DFT results

clean W(110) surface, reaction [C4H11O3Si]H* + Hf(NMe2)4 → [C4H11O3Si]Hf(NMe2)3* + HNMe2 (Hf(NMe2)4 = tetrakis(dimethylamido)hafnium) at a full inhibitor layer of butyltrihydroxysilane (bound by Si(nBu)(OH)3 → SiC4H11O3* + ½ H2; 5.4 per nm²), in-plane cell area 1.48 nm²
functional: r2SCAN+rVV10
remark: not checked against measurements; from a constrained structure, not a true saddle
E_TS − E(separated reactants): 3.28 eV
activation barrier from the adsorbed state: 3.85 eV

a-HfO₂ with 6.7 F/nm², reaction F* + HfCl4 → Cl* + HfFCl3, 1.19 nm² periodic slab, gas held at 10 Pa
functional: transition-state theory on r2SCAN+rVV10
remark: not checked against measurements; one patch of a glass that a learned potential made; the slab has a lower form
E_a,des of the gaseous product at 250 °C (Arrhenius): 1.73 eV
lg(A/s⁻¹), desorption of the gaseous product, T = 250 °C: 18.2
base-10 logarithm of the product desorption rate constant in s⁻¹ at 250 °C: 1.6

methylated a-SiO₂ (SiOCH model) with 2.8 Si-CH₃ and 1.4 OH per nm², reaction O-H* + AlH3(NMe3) → O-AlH2(NMe3)* + H2 (AlH3(NMe3) = trihydrido(trimethylamine)aluminium) at a full inhibitor layer of (dimethylamino)trimethylsilane (bound by SiMe3(NMe2) + H* → SiC3H9* + C2H7N; 0.7 per nm²), in-plane cell area 1.45 nm²
functional: r2SCAN+rVV10
remark: one patch of a glass that a learned potential made; the slab may have a lower form
atoms-in-molecules (AIM) charge of the reacting O atom at the transition state: -1.56 e
atoms-in-molecules (AIM) charge of the reacting Al atom at the transition state: 2.39 e

(2×1)-reconstructed Si(100) with each dimer capped by one NH₂ and one H (NH₂ groups all on the same side of the row), reaction [C4H9S]* + Ru(tmm)(CO)3 → [C4H9S]Ru(tmm)(CO)2* + CO (Ru(tmm)(CO)3 = tricarbonyl(trimethylenemethane)ruthenium) at a full inhibitor layer of butanethiol (bound by BuSH + NH2* → C4H9S* + NH3; 3.4 per nm²), less one molecule per cell,, 1.18 nm² periodic slab, gas held at 10 Pa
functional: transition-state theory on r2SCAN+rVV10
remark: not checked against measurements; an unconfirmed saddle; with estimated vibrations
activation energy of the reaction from the adsorbed state, from the local Arrhenius slope at 250 °C: 1.90 eV
log10 of the pre-exponential factor for the reaction from the adsorbed state in s⁻¹ at 250 °C: 13.7
log10 of the rate constant from the adsorbed state in s⁻¹ at 250 °C: -4.6
base-10 logarithm of the reverse rate coefficient in s⁻¹ at 250 °C: 8.6
log10 γ (γ = reaction probability per collision) at 250 °C: -17.4

clean Mo(110) surface, reaction [C6H5N]H* + InCp → [C6H5N]In* + CpH (InCp = (cyclopentadienyl)indium) at a full inhibitor layer of aniline (bound by aniline → C6H6N* + ½ H2; 2.6 per nm²), in-plane cell area 1.54 nm²
functional: r2SCAN+rVV10
remark: not checked against measurements
ΔE, separated reactants → adsorbed products: 0.39 eV
reaction energy from the separated reactants to the separated products: 0.92 eV

clean TiN(100), reaction [C6H6N]* + Ru(PhEt)(Et-chd) → [C6H6N]Ru(PhEt)* + Et-chd (Ru(PhEt)(Et-chd) = (1-ethyl-1,4-cyclohexadiene)(ethylbenzene)ruthenium) at a full inhibitor layer of aniline (bound by aniline → C6H6N* + ½ H2; 4.5 per nm²), less one molecule per cell,, 1.78 nm² periodic slab, gas held at 10 Pa
functional: transition-state theory on r2SCAN+rVV10
remark: not checked against measurements; with estimated vibrations
lg(A/s⁻¹), desorption of the gaseous product, T = 250 °C: 18.7
base-10 logarithm of the product desorption rate constant in s⁻¹ at 250 °C: 12.7

native Mo oxide modelled as amorphous MoO₃ at an OH density of 4.1 nm⁻², after the reaction O-H* + MoF₆ → O-MoF₅* + HF, reaction MoF5* + H2 → MoHF4* + HF, 1.46 nm² periodic slab, gas held at 10 Pa
functional: transition-state theory on rev-vdW-DF2//r2SCAN+rVV10
remark: not checked against measurements; from a constrained structure, not a true saddle; one patch of a glass that a learned potential made; the precursor's own reaction is doubtful; with estimated vibrations
activation energy of the reaction from the adsorbed state, from the local Arrhenius slope at 250 °C: 1.54 eV
log10 of the rate constant from the adsorbed state in s⁻¹ at 250 °C: -3.4
log10 γ (γ = reaction probability per collision) at 250 °C: -16.0

clean Cu(111) surface, reaction Ru(tmm)(CO)3 → Ru(tmm)(CO)2* + CO* (Ru(tmm)(CO)3 = tricarbonyl(trimethylenemethane)ruthenium) at a full inhibitor layer of imidazole (bound by imidazole → C3H3N2* + ½ H2; 6.1 per nm²), less one molecule per cell,, in-plane cell area 1.48 nm²
functional: rev-vdW-DF2//r2SCAN+rVV10
remark: not checked against measurements; an unconfirmed saddle
E_TS − E(separated reactants): 1.59 eV
activation barrier from the adsorbed state: 2.07 eV
shift of the transition-state energy by the inhibitor, inhibited less uninhibited surface, each at its best site: 1.64 eV

θ-TaN(0001) surface with NH at full coverage in place of the next N layer, reaction N-H* + MoF6 → N-MoF5* + HF, in-plane cell area 0.89 nm²
functional: optB88-vdW//r2SCAN+rVV10
remark: r2SCAN+rVV10 missed its lab check on barriers; includes a rearrangement of the surface; its electronic state is in doubt
activation barrier from the adsorbed state: 1.53 eV

clean Ru(0001) surface, (1-ethyl-1,4-cyclohexadiene)(ethylbenzene)ruthenium adsorbed on a full inhibitor layer of (dimethylamino)trimethylsilane (bound by SiMe3(NMe2) → SiC5H14N* + ½ H2; 1.9 per nm²), in-plane cell area 1.57 nm²
functional: transition-state theory on r2SCAN+rVV10
remark: not checked against measurements; with estimated vibrations
molecular desorption activation energy from the local Arrhenius slope at 250 °C: 0.66 eV
base-10 logarithm of the Arrhenius A factor for non-dissociative desorption in s⁻¹ at 250 °C: 19.1
log10(k_des/s⁻¹) for molecular desorption at 150 °C: 11.1
log10(k_des/s⁻¹) for molecular desorption at 250 °C: 12.7

β-Si₃N₄(0001) slab with coverages of 6.0 nm⁻² for Si-H and 6.0 nm⁻² for NH, reaction N-H* + Ru(dmbd)(CO)3 → N-Ru(CO)3(dmbd·H)* (Ru(dmbd)(CO)3 = tricarbonyl(2,3-dimethylbutadiene)ruthenium), in-plane cell area 1.50 nm²
functional: rev-vdW-DF2//r2SCAN+rVV10
remark: not checked against measurements
annealed-surface reaction energy, separated reactants to adsorbed products: 0.54 eV

model Ru native oxide: disordered RuO₂ overlayer on Ru(0001), 3.8 OH per nm², reaction Ru(chd)(CO)3 → RuC9H8O3* (in which its C bonds to the surface's O; Ru(chd)(CO)3 = tricarbonyl(1,3-cyclohexadiene)ruthenium), in-plane cell area 1.57 nm²
functional: r2SCAN+rVV10
remark: not checked against measurements; one patch of a glass that a learned potential made
ΔE, separated reactants → adsorbed products: -1.63 eV